First-principles data

fully H-covered Ge(111) surface (one terminal H per first-layer Ge), band of the Ge-H stretch of GeH bonded to three Ge (4 modes per cell) at the reacting site after the step Ge-H* + Hf(NMe2)4 → Ge-Hf(NMe2)3* + HNMe2, cell area 1.2 nm²
functional: DFT-PBEsol
remark: the product may have lower forms
mean bond length ⟨r⟩ of the stretching bonds: 1.557 Å

amorphous In-Zn oxide (In:Zn = 1:2), Zn atom (bonded to 4 O; 2.50 Å from the defect) at interstitial H (charge -1; as a hydroxyl; nearest metals Zn at 2.5 Å, Zn at 2.5 Å, In at 2.7 Å, In at 2.9 Å and Zn at 3.0 Å)
functional: HSE06 on r2SCAN geometries
remark: such values missed their lab check; a learned potential made the glass; it may ionize in a larger cell; metals trap two of the electrons, and in HSE06 such forms are almost never as stable as charge +1; includes a lasting rearrangement of the glass
⁶⁷Zn quadrupolar coupling constant C_Q: 18.2 MHz

SiHCl₃(ad) → SiCl₃(ad) + H(ad) on Co/Si-terminated CoSi(100) precovered with PF₃ at 4.3 × 10¹⁴ cm⁻², surface cell area 1.17 nm²
functional: optB88-vdW//rev-vdW-DF2
remark: the same calculation in rev-vdW-DF2 missed its lab check on clean surfaces' barriers; an adsorbed state may be short-lived
barrier height from the adsorbed reactant to the transition state: 0.31 eV

clean (110)-oriented GaAs surface, S atom (in F3S, which has no bond to the surface; bonded to 3 F) of reacted SF6 (split into F3S (with no bond to the surface) and 3 × F (on Ga)), at a coverage of 0.74/nm²
functional: r2SCAN ΔSCF on r2SCAN+rVV10 geometries
remark: not checked against measurements; other products may be lower
S 2p3/2 initial-state shift vs. S bound to 6 F in SF₆(g): -2.23 eV

amorphous In-Ga-Zn-O (In:Ga:Zn = 3:1:2), O atom (bonded to 2 In and 2 Zn; 3.08 Å from the defect) at interstitial H (charge -1; as H on metal; nearest metals Zn at 1.7 Å, In at 1.9 Å, In at 2.2 Å, In at 2.8 Å and In at 3.2 Å)
functional: DFT (r2SCAN)
remark: such values missed their lab check; a learned potential made the glass; usually not the lowest form at this charge
¹⁷O quadrupole coupling constant (C_Q): 1.75 MHz
asymmetry ηQ of the quadrupole coupling tensor: 0.31

hydroxylated wurtzite ZnO(0001) (5.6 bridging OH/nm²), surface Zn atom (bonded to 3 O, and to Cl of the adsorbate; 1.3 Å below the adsorbate-free surface's top heavy atom) beside intact adsorbed AlCl3, at a coverage of 0.92/nm²
functional: r2SCAN ΔSCF on r2SCAN+rVV10 geometries
remark: its lab check passed, but had no case like this; the slab has an unscreened polarization field; partly dissociated, with a bond stretched by over 18%; the slab's own field lowers the top's lines by roughly 0.2 eV against the substrate's; at best metastable, as a reacted form is lower; a bond of the surface opens
binding energy offset of the zinc 2p3/2 photoemission peak from the substrate's own peak: 0.54 eV
initial-state term of ΔEB(Zn 2p3/2) relative to the substrate line: 0.46 eV

neutral Si–Ge bond hydrolysis in Si(OH)F₂–GeH₃ (SiGe cluster model) in water, +3 explicit H2O, pure H2O, associative
functional: LC-ωPBE-D3(BJ)/SMD//B3LYP-D4
remark: this method missed its lab check
ΔG of the reactant complex vs. separated reactants (25 °C): 13.0 kJ mol⁻¹
Gibbs free energy of the first transition state (Si-O bond formation and 2 H transfers) relative to the separated reactants at 25 °C: 47.4 kJ mol⁻¹
Gibbs free energy at 25 °C of adduct intermediate Int1 referenced to the infinitely separated reactants: 32.5 kJ mol⁻¹
Gibbs free energy of TS2 (Si–Ge bond cleavage) relative to the separated reactants at 25 °C: 87.7 kJ mol⁻¹
Gibbs free energy change at 25 °C from the separated reactants to the second intermediate, with the bond broken and a new group bonded to the central atom: 69.9 kJ mol⁻¹
G(product complex) − G(separated reactants) at 25 °C: -83.8 kJ mol⁻¹

polar orthorhombic (Pca21) HfO2 with Er on 6.25% of the cation sites and compensating vacancies on 1.56% of the O sites, (111) film at 0% biaxial strain, one quasi-random Hf30Er2O63 cell, uniform polarization reversal through the tetragonal structure
functional: r2SCAN+rVV10
remark: this method missed its lab check; real films switch at far lower fields
Ec,int from the path's maximum slope, forward direction: 15.0 MV/cm
intrinsic coercive field from max. dE/dP along the path, backward switching: 13.8 MV/cm

Si–Ge oxidation reaction between ClO⁻ and the Si(GeH₃)₃–GeH₃ molecular cluster model of SiGe in aqueous solution, 3 extra explicit waters, c(etchant) = 1 mol/L, oxidation in one step
functional: ωB97M-V/C-PCM//B3LYP-D4
remark: this method missed its lab check
ΔG of the reactant complex vs. separated reactants (25 °C): 39.9 kJ mol⁻¹
Gibbs energy of the transition state relative to the separated reactants (Si-O forms, Ge-O forms, Si-Ge breaks and O-Cl breaks, 25 °C): 67.2 kJ/mol
G(product complex) − G(separated reactants) at 25 °C: -353.4 kJ mol⁻¹

ordered In₀.₁₂₅Al₀.₈₇₅N (No. 8), Mn_In center, ordered phase of the alloy
functional: r2SCAN with HSE06 band edges
remark: less sure for a partly filled d or f shell; the host's gap may be too narrow; this method missed its lab check
(+2/+1) level relative to the valence band maximum: 1.22 eV
(+2/+1) level's depth below the conduction band minimum: 3.31 eV
(+1/0) level relative to the valence band maximum: 1.83 eV
(+1/0) level's depth below the conduction band minimum: 2.70 eV
(0/-1) level relative to the valence band maximum: 2.60 eV
(0/-1) level's depth below the conduction band minimum: 1.93 eV

diffusion of the pair of substitutional Cl and a vacancy on Si sites in bulk fluorite CoSi2
functional: DFT (r2SCAN)
remark: not checked against measurements
energy barrier for migration: 1.94 eV

gas-phase ion-pair formation e⁻ + Cr(CO)5(NCMe) → Cr(CO)4(NCMe)⁻ (rearranged) + CO⁺ + e⁻, NCMe: acetonitrile
functional: B2GP-PLYP-D3(BJ)//ωB97X-D3(BJ)
remark: not checked against measurements; spin-contaminated
0 K thermochemical threshold energy: 15.00 eV

adsorbed SiH₃N(CH₃)₂ on the Ni-terminated δ-phase Ni₂Si(100) slab (lattice parameters b < a < c) with a preadsorbed CO coverage of 5.7 nm⁻², surface cell area 1.05 nm²
functional: rev-vdW-DF2
remark: the layer rearranges into a higher form than its reference, and a lower one may exist; an adsorbed state may be short-lived; it may split as it lands
shortest adsorbate-to-substrate Si–Ni bond distance: 2.28 Å
shortest adsorbate-to-substrate H–Ni bond distance: 1.56 Å
adsorbate C–N bond length: 1.46 Å
adsorbate N–Si bond length: 1.74 Å
longest silicon-hydrogen bond length in the adsorbate: 1.74 Å

theta-Al₂O₃, F_O center, at the O site with 3 Al neighbors (average distance 1.79 Å), spin moment 0 μB in the +1 charge state and 1 μB in the 0 charge state, with the +1 charge state in a metastable structure
functional: DD-r2SCAN
remark: one charge is never the lowest (negative U); from an extrapolated curve; such values missed their lab check
Franck–Condon relaxation energy in charge state 0 after a vertical transition from charge state +1: 2.91 eV
electron–phonon coupling strength (Huang–Rhys factor) in charge state 0, from the geometry of charge state +1: 48

HfZrO4 (Pc), Sr on Hf's site next to W on Hf's site, polar orthorhombic phase, Hf and Zr in alternate (001) planes, charge 0, atom: W with 7 O at 1.79 to 2.24 Å, part of the defect
functional: DFT (r2SCAN)
ground-state Bader charge of W: 3.03 e

product complex for the gas-phase ligand-exchange reaction Rh(C₂H₅)₂Cl + Zn(C₂H₅)₂ → Rh(C₂H₅)₃ + Zn(C₂H₅)Cl, calculated as a singlet
functional: ωB97X-D3(BJ)
r_Zn–Cl (bond formed during the reaction): 2.28 Å
Zn–Cl Mayer BO (bond made in the reaction): 0.65

vapor-phase ligand metathesis of MoO₂(CH₃)Cl with Al(CH₃)₃ giving MoO₂(CH₃)₂ and Al(CH₃)₂Cl
functional: PW6B95-D3(BJ)//ωB97X-D3(BJ)
remark: not checked against measurements
298 K reaction enthalpy: -30.9 kJ mol⁻¹

substitutional Sb on the W site in amorphous Ta₄₀W₃₅Si₂₅, average over sites
functional: RPBE on r2SCAN geometries
remark: not checked against measurements; a learned potential made the glass; some hops end in hardly any well; only 1 site gave a value; sites were chosen for an easy hop of the host's atom
ΔE‡ for the hop into a neighboring W vacancy: 0.79 eV
Ea(vacancy hop) − Ea(W self-hop), from barrier difference minus vacancy binding: -2.07 eV

anatase TiO₂, Cr_Ti center, charge +1, spin 1/2, about Cs symmetry, nucleus: Cr with 6 O at 1.63 to 2.07 Å, part of the defect and with the most spin
functional: hybrid DFT (HSE06)
remark: transition-metal guests' couplings missed their lab check; the orbital term is left out, and may be large
smallest-magnitude principal value of the ⁵³Cr hyperfine tensor: 1.83 MHz
second-strongest principal component of the chromium-53 hyperfine interaction: 5.17 MHz
largest-magnitude principal value of the ⁵³Cr hyperfine tensor: 85.3 MHz
core-polarisation term in a_iso(⁵³Cr): 66.8 MHz

rearranged, initially bare m-ZrO₂(001) slab with O replaced at an areal density of 2.8 nm⁻² by 2 Cl per O, reaction O(surface) + Cl2(g) → 2 Cl(surface) + 1/2 O2(g), 1.07 nm² surface cell
functional: HSE06//r2SCAN+rVV10
remark: not checked against measurements; a rebuilt layer, which a real surface needn't reach
ΔEr averaged over coverage from 0 to this value: -0.95 eV

gas-phase dissociative electron attachment e⁻ + LaCl2(NHtBu) → LaCl2 + NHtBu⁻
functional: r2SCAN-D4//ωB97X-D3(BJ)
remark: not checked against measurements
0 K thermochemical threshold energy: 3.14 eV

reaction of the OH⁻ anion with Si(GeH₃)(OH)₂–GeH₃ (model compound for SiGe) that cleaves the Si–Ge linkage in water, plus 6 explicit H2O, etchant conc. 1 M, proceeding associatively
functional: ωB97M-V/SMD//B3LYP-D4
remark: this method missed its lab check; ωB97M-V's barriers for Ge and SiGe are far above those from measured etch rates
gas-phase ΔEel part of the activation Gibbs energy at 25 °C: 91.8 kJ mol⁻¹
contribution of implicit solvation to the free energy of activation at 25 °C: -22.0 kJ mol⁻¹
ΔZPE term of the free-energy barrier ΔG‡ at 25 °C: -14.9 kJ mol⁻¹
thermal contribution to the activation enthalpy (excluding zero-point energy) at 25 °C: -0.9 kJ mol⁻¹
entropic contribution (−TΔS‡) to the Gibbs free energy of activation at 25 °C: 3.4 kJ mol⁻¹

reconstructed hydroxylated tetragonal SrTiO₃(001), SrO-terminated, with OH bridging two Sr and lattice OH, after replacing 1.7 OH per nm² by F, reaction OH(surface) + 1/2 F2(g) → F(surface) + 1/2 O2(g) + 1/2 H2(g), 1.21 nm² surface cell
functional: RPBE//r2SCAN+rVV10
remark: not checked against measurements
ΔEr averaged over coverage from 0 to this value: -1.15 eV

Al(CH₃)₂Cl(ad) → Al(CH₃)₂(ad) + Cl(ad) on Al/Ni-terminated NiAl(110) precovered with CH₃ at 7.5 × 10¹⁴ cm⁻², surface cell area 0.94 nm²
functional: harmonic transition-state theory on rev-vdW-DF2
remark: this method missed its lab check on clean surfaces' barriers; an adsorbed state may be short-lived; the layer has a lower arrangement that the search missed; the barrier may be far too high, as the path may not begin at the reactant's lowest pose; the layer rearranges into a higher form than its reference, and a lower one may exist
200 °C forward rate constant, log10(k/s⁻¹): 1.3
300 °C forward rate constant, log10(k/s⁻¹): 2.8
400 °C forward rate constant, log10(k/s⁻¹): 3.8